DFT results

Within DFT (r2SCAN), wurtz-stannite Cu₂ZnSiS₄ (under an applied pressure of 5 GPa) is found to have a maximum first-shell Cu–neighbour separation r_max of 2.260 Å and a dilatation ΔV/V of -4.979 %.
Within DFT (r2SCAN), orthorhombic Cu₂GeSTe₂ [Imm2, orthorhombic] (uniaxial strain ε = -1.5% along [001]) is found to have a maximum first-shell Cu–neighbour separation r_max of 2.260 Å and an avg. transverse strain εT of 0.549 %.
Within DFT (r2SCAN), Cu2CdSnSSe3 [Cm] (+2% uniaxial strain along [010]) is found to have a maximum first-shell Cu–neighbour separation r_max of 2.467 Å and an avg. transverse strain εT of -0.652 %.
CuSi2P3 [Imm2] (-3% biaxial strain in the (100) plane) was studied in DFT (r2SCAN), where its maximum first-shell Cu–neighbour separation r_max equals 2.224 Å and its out-of-plane strain ε⊥ for the (100) orientation equals 2.142 %.
CuIr3 [Cmmm] (+1.2% uniaxial strain along [100]) was studied in DFT-PBEsol, where its maximum first-shell Cu–neighbour separation r_max equals 2.689 Å and its avg. transverse strain εT equals -0.375 %.
chalcostibite CuSbS2 [Pnma] (-1.5% biaxial strain in the (001) plane) was studied in DFT (r2SCAN), where its maximum first-shell Cu–neighbour separation r_max equals 2.295 Å and its out-of-plane strain ε⊥ for the (001) orientation equals 1.327 %.
CuSn4 [Ccce] (+2% uniaxial strain along [010]) was studied in DFT-PBEsol, where its maximum first-shell Cu–neighbour separation r_max equals 2.772 Å and its avg. transverse strain εT equals -0.333 %.
monoclinic LaCuSnS₃ [P2₁/m, monoclinic] ((001) biaxial strain, ε = -2%) was studied in DFT-PBEsol, where its maximum first-shell Cu–neighbour separation r_max equals 2.427 Å and its out-of-plane strain ε⊥ for the (001) orientation equals 2.043 %.
Within DFT (r2SCAN), tetragonal BaLaCuO₄ [I4mm, tetragonal] (remark: doubtful: two programs disagree under PBEsol) is found to have a maximum first-shell Cu–neighbour separation r_max of 2.281 Å.
Within hybrid DFT (HSE06), KLiCu2Br4 [I222] is found to have a maximum first-shell Cu–neighbour separation r_max of 2.675 Å.
Within DFT (r2SCAN), monoclinic Cu₂HgSiSeTe₃ [Cm, monoclinic] (uniaxial strain ε = -2.4% along [100]) is found to have a maximum first-shell Cu–neighbour separation r_max of 2.579 Å and an avg. transverse strain εT of 0.752 %.
Within r2SCAN+D3(BJ), orthorhombic CuGeO₃ ((001) biaxial strain, ε = -1%) (remark: not the ground state) is found to have a maximum first-shell Cu–neighbour separation r_max of 1.927 Å and an out-of-plane strain ε⊥ for the (001) orientation of 1.014 %.
orthorhombic Ta₃Ru₄Cu [Pmmm, orthorhombic] (uniaxial strain ε = +4.5% along [001]) was studied in DFT (r2SCAN), where its maximum first-shell Cu–neighbour separation r_max equals 3.166 Å and its avg. transverse strain εT equals -1.275 %.
orthorhombic CuC₂N₃ [Cmcm, orthorhombic] ((010) biaxial strain, ε = -1%) was studied in HSE06+D3, where its maximum first-shell Cu–neighbour separation r_max equals 1.808 Å and its out-of-plane strain ε⊥ for the (010) orientation equals 2.294 %.
Within DFT (r2SCAN), Cu5Ga [Cmmm] (+2% biaxial strain in the (001) plane) is found to have a maximum first-shell Cu–neighbour separation r_max of 2.624 Å and an out-of-plane strain ε⊥ for the (001) orientation of -2.863 %.
Within DFT (r2SCAN), Sr2CuO3 [Immm] (-2% biaxial strain in the (010) plane) is found to have a maximum first-shell Cu–neighbour separation r_max of 1.991 Å and an out-of-plane strain ε⊥ for the (010) orientation of 1.353 %.